## rhombohedral calcium magnesium chloride (CaMg2Cl6) (space group R-3, rhombohedral)
a fit to the RPA's screening (on r2SCAN's bands) results
inverse range of the screening: 1.30 Å⁻¹